reaction AlF* + H* → Al* + HF* on Al-terminated γ-TiAl(110)
functional: harmonic transition-state theory on rev-vdW-DF2
remark: this method missed its lab check on barriers; the saddle has no imaginary mode on a rigid slab
common logarithm of the rate constant of the forward reaction in s⁻¹ per site, at 200 °C and unit coverages: -15.4
common logarithm of the rate constant of the forward reaction in s⁻¹ per site, at 300 °C and unit coverages: -10.3
common logarithm of the rate constant of the forward reaction in s⁻¹ per site, at 400 °C and unit coverages: -6.7
log10 k<sub>b</sub> (s⁻¹ per site, unit coverages) at 300 °C: 11.1

the reaction Si(CH3)3(OC(CH3)(CHC(CH3)(O)))* → acac* + Si(CH3)3* on Ir(111), acac: acetylacetonate
functional: harmonic transition-state theory on RPBE//rev-vdW-DF2
remark: the reactant is unbound in this method, so this means little
decadic logarithm of the forward rate coefficient in s⁻¹ at 200 °C: -1.8
decadic logarithm of the forward rate coefficient in s⁻¹ at 300 °C: 0.8
decadic logarithm of the forward rate coefficient in s⁻¹ at 400 °C: 2.6

CH<sub>3</sub>NCH(ads) → CH<sub>3</sub>N(ads) + CH(ads) on Mo<sub>3</sub>Si(110) with Si termination
functional: harmonic transition-state theory on rev-vdW-DF2
remark: this method missed its lab check on barriers
decadic logarithm of the forward rate coefficient in s⁻¹ at 200 °C: 4.1
decadic logarithm of the forward rate coefficient in s⁻¹ at 300 °C: 5.8
decadic logarithm of the forward rate coefficient in s⁻¹ at 400 °C: 6.9
log10 k<sub>b</sub> (s⁻¹ per site, unit coverages) at 300 °C: 3.0

ScCl<sub>2</sub>* + H* → ScCl* + HCl* step on the (111) surface of Al<sub>3</sub>Sc with mixed Al/Sc termination
functional: harmonic transition-state theory on rev-vdW-DF2
remark: this method missed its lab check on barriers; only an estimate, as no saddle converged
common logarithm of the rate constant of the forward reaction in s⁻¹ per site, at 200 °C and unit coverages: -15.6
common logarithm of the rate constant of the forward reaction in s⁻¹ per site, at 300 °C and unit coverages: -10.3
common logarithm of the rate constant of the forward reaction in s⁻¹ per site, at 400 °C and unit coverages: -6.5
log10 k<sub>b</sub> (s⁻¹ per site, unit coverages) at 300 °C: 11.4

the reaction TaBr2* + H* → TaBr* + HBr* on Al-terminated Al3Ta(110)
functional: harmonic transition-state theory on r2SCAN+rVV10//rev-vdW-DF2
remark: the same calculation in rev-vdW-DF2 missed its lab check on barriers
common logarithm of the rate constant of the forward reaction in s⁻¹ per site, at 200 °C and unit coverages: -6.1
common logarithm of the rate constant of the forward reaction in s⁻¹ per site, at 300 °C and unit coverages: -2.7
common logarithm of the rate constant of the forward reaction in s⁻¹ per site, at 400 °C and unit coverages: -0.2
log10 k<sub>b</sub> (s⁻¹ per site, unit coverages) at 300 °C: 12.4

the reaction Zn(C2H5)2F* + MoOF3* → MoO(C2H5)F3* + Zn(C2H5)F* on Mo(110)
functional: harmonic transition-state theory on RPBE//rev-vdW-DF2
remark: a bond is so stretched that an adsorbate may be little more than its pieces; the barrier may be far too high, as the path may not begin at the reactant's lowest pose; only an estimate, as no saddle converged
common logarithm of the rate constant of the forward reaction in s⁻¹ per site, at 200 °C and unit coverages: -4.3
common logarithm of the rate constant of the forward reaction in s⁻¹ per site, at 300 °C and unit coverages: -1.4
common logarithm of the rate constant of the forward reaction in s⁻¹ per site, at 400 °C and unit coverages: 0.7

the reaction Ru(CH2CHCHCH2)(PhEt)* → Ru(CH2CHCHCH2)* + PhEt* on Ru(0001) precovered with 7.5 H per nm², 1.59 nm² cell, PhEt: ethylbenzene
functional: harmonic transition-state theory on rev-vdW-DF2
remark: this method missed its lab check on clean surfaces' barriers; the barrier may be far too high, as the path may not begin at the reactant's lowest pose; may be too fast, as any rise to the separated fragments isn't counted
decadic logarithm of the forward rate coefficient in s⁻¹ at 200 °C: 8.4
decadic logarithm of the forward rate coefficient in s⁻¹ at 300 °C: 9.1
decadic logarithm of the forward rate coefficient in s⁻¹ at 400 °C: 9.7
common logarithm of the reaction probability per surface collision from the gas phase at 300 °C, layer blocking not included: 0.0

surface step RhHF<sub>5</sub>* + H* → RhF<sub>5</sub>* + H<sub>2</sub>* on the (111) face of rhodium
functional: harmonic transition-state theory on RPBE//rev-vdW-DF2
remark: only an estimate, as no saddle converged
common logarithm of the rate constant of the forward reaction in s⁻¹ per site, at 200 °C and unit coverages: 7.0
common logarithm of the rate constant of the forward reaction in s⁻¹ per site, at 300 °C and unit coverages: 8.1
common logarithm of the rate constant of the forward reaction in s⁻¹ per site, at 400 °C and unit coverages: 8.9
log10 k<sub>b</sub> (s⁻¹ per site, unit coverages) at 300 °C: 3.9

the reaction SiHF* → SiH* + F* on Si-terminated PtSi(011) (axes b < a < c)
functional: harmonic transition-state theory on r2SCAN+rVV10//rev-vdW-DF2
remark: the same calculation in rev-vdW-DF2 missed its lab check on barriers
decadic logarithm of the forward rate coefficient in s⁻¹ at 200 °C: 6.3
decadic logarithm of the forward rate coefficient in s⁻¹ at 300 °C: 7.4
decadic logarithm of the forward rate coefficient in s⁻¹ at 400 °C: 8.2
log10 k<sub>b</sub> (s⁻¹ per site, unit coverages) at 300 °C: 3.0

the reaction MoO2Cl2* + SiI3* → MoO2Cl* + SiClI3* on Si-terminated tetragonal MoSi2(112)
functional: harmonic transition-state theory on optB88-vdW//rev-vdW-DF2
remark: the same calculation in rev-vdW-DF2 missed its lab check on barriers; close to its periodic image, so may depend on the cell's size; only an estimate, as no saddle converged
common logarithm of the rate constant of the forward reaction in s⁻¹ per site, at 200 °C and unit coverages: 0.5
common logarithm of the rate constant of the forward reaction in s⁻¹ per site, at 300 °C and unit coverages: 2.6
common logarithm of the rate constant of the forward reaction in s⁻¹ per site, at 400 °C and unit coverages: 4.0

Br atom transfer from adsorbed SiH<sub>3</sub>Br to the Si-terminated NbSi<sub>2</sub>(10-12) surface, leaving SiH<sub>3</sub>*
functional: harmonic transition-state theory on RPBE//rev-vdW-DF2
remark: it probably has a faster way to split
decadic logarithm of the forward rate coefficient in s⁻¹ at 200 °C: 11.1
decadic logarithm of the forward rate coefficient in s⁻¹ at 300 °C: 11.3
decadic logarithm of the forward rate coefficient in s⁻¹ at 400 °C: 11.5
log10 k<sub>b</sub> (s⁻¹ per site, unit coverages) at 300 °C: 5.9
reactive sticking coefficient at 300 °C (log10): -3.6

elementary step cyclo[CH<sub>2</sub>CHCHCH<sub>2</sub>CHCHCHCH]* + O* -> cyclo[CH<sub>2</sub>CHCHCHCHCHCHCH]* + OH* on the Cu(111) surface
functional: harmonic transition-state theory on rev-vdW-DF2
remark: this method missed its lab check on barriers
common logarithm of the rate constant of the forward reaction in s⁻¹ per site, at 200 °C and unit coverages: 10.9
common logarithm of the rate constant of the forward reaction in s⁻¹ per site, at 300 °C and unit coverages: 11.3
common logarithm of the rate constant of the forward reaction in s⁻¹ per site, at 400 °C and unit coverages: 11.6
log10 k<sub>b</sub> (s⁻¹ per site, unit coverages) at 300 °C: 4.4

Me-amd* + SiH<sub>3</sub>* formation from SiH<sub>3</sub>N(C(CH<sub>3</sub>)(NCH<sub>3</sub>))(CH<sub>3</sub>)* on (111)-oriented, Si-terminated CoSi<sub>2</sub>, Me-amd: N,N'-dimethylacetamidinate
functional: harmonic transition-state theory on rev-vdW-DF2
remark: this method missed its lab check on barriers
decadic logarithm of the forward rate coefficient in s⁻¹ at 200 °C: 3.9
decadic logarithm of the forward rate coefficient in s⁻¹ at 300 °C: 5.3
decadic logarithm of the forward rate coefficient in s⁻¹ at 400 °C: 6.3
log10 k<sub>b</sub> (s⁻¹ per site, unit coverages) at 300 °C: -4.1
reactive sticking coefficient at 300 °C (log10): -4.9

the reaction Ti(C2H5)Cl3* + H* → TiCl3* + C2H6* on Al-terminated Al3Ti(110)
functional: harmonic transition-state theory on rev-vdW-DF2
remark: this method missed its lab check on barriers
common logarithm of the rate constant of the forward reaction in s⁻¹ per site, at 200 °C and unit coverages: 4.7
common logarithm of the rate constant of the forward reaction in s⁻¹ per site, at 300 °C and unit coverages: 6.3
common logarithm of the rate constant of the forward reaction in s⁻¹ per site, at 400 °C and unit coverages: 7.4
log10 k<sub>b</sub> (s⁻¹ per site, unit coverages) at 300 °C: 2.5

reaction Co(acac)3* → Co(CH3C(O)CHC(CH2)O)(acac)2* + H* on Al/Co-terminated CoAl(110), acac: acetylacetonate
functional: harmonic transition-state theory on r2SCAN+rVV10//rev-vdW-DF2
remark: the same calculation in rev-vdW-DF2 missed its lab check on barriers; the slab's lower magnetic state isn't used
decadic logarithm of the forward rate coefficient in s⁻¹ at 200 °C: 11.6
decadic logarithm of the forward rate coefficient in s⁻¹ at 300 °C: 11.8
decadic logarithm of the forward rate coefficient in s⁻¹ at 400 °C: 11.9
reactive sticking coefficient at 300 °C (log10): 0.0

the reaction SiF2N(CH3)2* → N(CH3)2* + SiF2* on Ni-terminated δ-Ni2Si(100) (axes b < a < c)
functional: harmonic transition-state theory on RPBE//rev-vdW-DF2
decadic logarithm of the forward rate coefficient in s⁻¹ at 200 °C: 0.7
decadic logarithm of the forward rate coefficient in s⁻¹ at 300 °C: 3.0
decadic logarithm of the forward rate coefficient in s⁻¹ at 400 °C: 4.6